First-principles data

## zinc-blende GaAs (space group F-43m), vacancy of As, net spin 0 μB at charge +1 and 1 μB at charge 0
HSE results
remark: one charge is never the lowest (negative U); such energies were too low in their lab check
vertical photoionization energy (electron release from charge 0): 0.83 eV
vertical emission energy if radiative (hole capture at charge 0): 0.52 eV

## low-density non-crystalline SiO2, one H2O molecule, at the bottleneck of one simulation cell, centered 3.12 Å from the nearest atom of the unperturbed glass, shortest guest–host contact H···O 2.25 Å
r2SCAN+rVV10 results
remark: not checked against measurements; the glass is a bond-switching model; a lower path may be missing
barrier to permeation (highest point of the easiest path through the glass, relative to the free gas): -0.26 eV
barrier to diffusion (highest point of the easiest path through the glass, relative to the lowest site): 0.24 eV
zero-point correction to the barrier to permeation: 0.04 eV

## P + Hg system (two neutral atoms in free space), lowest-lying electronic state obtained
scalar-relativistic r2SCAN results
highest occupied orbital energy (2 Å apart): -4.82 eV
highest occupied orbital energy (2.2 Å apart): -4.77 eV
highest occupied orbital energy (2.4 Å apart): -5.02 eV
highest occupied orbital energy (2.6 Å apart): -5.26 eV

## wurtzite GaN alloyed with Gd at 33.3% of the cation sites, (0001) thin film under -3% biaxial strain, one quasirandom Ga32Gd16N48 supercell, monodomain state
r2SCAN+rVV10 results
remark: not checked against measurements
piezoelectric constant e33: 0.68 C/m²
piezoelectric constant e31: -0.83 C/m²
piezoelectric constant e15: -0.73 C/m²
piezoelectric constant e31,f of a clamped film: -1.14 C/m²

## reaction RuCp2(g) + CH3OH(g) → Ru(s) + 2 CpH(g) + HCHO(g)
ωB97M-V with measured sublimation enthalpies results
remark: this method missed its lab check
reaction enthalpy at 298 K: 1.12 eV

## amorphous Ga2O3, Ga atom (neighbours O at 1.85, 1.85, 1.89 and 1.91 Å; nearest metal Ga at 2.99 Å; 4.38 Å from the defect) at an O vacancy (charge +1; the missing O was bonded to 3 Ga; nearest metals Ga at 1.8 Å, Ga at 1.9 Å, Ga at 2.6 Å, Ga at 3.1 Å and Ga at 3.5 Å)
r²SCAN results
remark: not checked against measurements; a learned potential made the glass; this method's Ga and In couplings were 30 to 70% too small in two measured radicals; the isotropic part lacks core polarization; this form is never the stable one in HSE06
isotropic ⁶⁹Ga hyperfine coupling: 84.2 MHz
principal ⁶⁹Ga hyperfine value (smallest in size): 80.4 MHz
principal ⁶⁹Ga hyperfine value (middle in size): 80.9 MHz
principal ⁶⁹Ga hyperfine value (largest in size): 91.2 MHz

## clean W(110) surface, N atom (in C6H17N3Si; bonded to 2 C and Si) of reacted SiH(NMe2)3 (split into C6H18N3Si (on W) and H (on W)), θ = 0.88 nm⁻²
r2SCAN+rVV10 results
remark: other products may be lower
bond length N-C: 1.45 Å
bond length N-Si: 1.73 Å
height above the adsorbate-free surface's top heavy atom: 3.7 Å

## an extra Nb atom in amorphous W2N, relaxed from the largest voids, mean over sites
r²SCAN results
remark: not checked against measurements; a learned potential made the glass; the glass settled further at some sites
solution energy (against bulk Nb): -0.59 eV